Calculated properties

With ωB97X-D3(BJ), we obtain for gaseous ReO3Cl⁻ (doublet, anion of: chlorotrioxorhenium) a ZPVE of 0.270 eV, a lowest harmonic wavenumber ν̃_min of 88 cm⁻¹ and a highest vibrational frequency in the harmonic approximation of 1016 cm⁻¹.
Calculations on an O atom (bonded to 2 Ga and 2 Zn; to 2 Ga and 1 Zn without the defect; 3.51 Å from the defect) at an O vacancy (charge +2; the missing O was bonded to 1 In and 2 Ga; nearest metals In at 2.2 Å, Ga at 3.0 Å, Ga at 3.0 Å, Zn at 3.1 Å and Ga at 3.4 Å) in non-crystalline In–Ga–Zn oxide with [In]:[Ga]:[Zn] = 1:1:2 with LAK on r²SCAN geometries (remark: such values missed their lab check; a learned potential made the glass) yield a ¹⁷O quadrupole coupling constant (C_Q) of -4.27 MHz.
Calculations on the surface reaction H2O(ads) + O(ads) → 2 OH(ads) on Al/Rh-terminated RhAl(110) with RPBE//rev-vdW-DF2 yield an activation energy relative to the separately adsorbed reactants of 0.40 eV.
With HSE06 on r²SCAN geometries (VASP), we obtain for S on C's site at the triple Shockley stacking fault (5,3) on (0001) in SiC (space group P63mc) (4H polytype, Zhdanov numbers counted towards the Si face, charge 0) (remark: not checked against measurements; the charge may not stay on the guest; a lower structure may be missing) an E_seg (site nearest the SF plane vs. bulk h site, negative = bound) of -0.349 eV and a ΔE_seg = E(lowest-energy site near fault) − E(bulk hexagonal site) of -0.789 eV.
Calculations on the polar dissociation of an isolated WF4Cl molecule to WF3Cl⁺ and F⁻ by electron impact with B2GP-PLYP-D3(BJ)//ωB97X-D3(BJ) (remark: not checked against measurements) yield a thermochemical threshold at 0 K of 9.98 eV.
With PBE0-D3(BJ)//ωB97X-D3(BJ), we obtain for the gas-phase dissociative ionization e⁻ + APTES → CH3CH2OSi(CH2CH2)(OCH2CH3)2⁺ + CH2NH2 + 2 e⁻ (parent molecule: (3-aminopropyl)triethoxysilane) (remark: not checked against measurements) a thermochemical threshold at 0 K of 9.64 eV.
With LAK on r²SCAN geometries, we obtain for an In atom (neighbours O at 2.11, 2.11, 2.13, 2.21 and 2.28 Å; nearest metal Ga at 3.08 Å; 5.36 Å from the defect) at an O vacancy (charge +1; the missing O was bonded to 3 Ga; nearest metals Ga at 1.8 Å, Ga at 2.4 Å, Ga at 2.8 Å, Ga at 2.9 Å and Ga at 3.1 Å) in non-crystalline In–Ga–Zn oxide with [In]:[Ga]:[Zn] = 1:4:1 (remark: a learned potential made the glass; this form is never the stable one in HSE06) a s contribution to the local spin moment in the PAW sphere of 0.001 electrons, an atomic p spin population (PAW sphere) of 0.001 electrons and a d-projected spin population within the atomic PAW sphere of 0.001 electrons.
Calculations on the gas-phase dissociative ionization e⁻ + MoOF2 → MoF2⁺ + O + 2 e⁻ with B2GP-PLYP-D3(BJ)//ωB97X-D3(BJ) (remark: not checked against measurements) yield a thermochemical threshold at 0 K of 15.69 eV.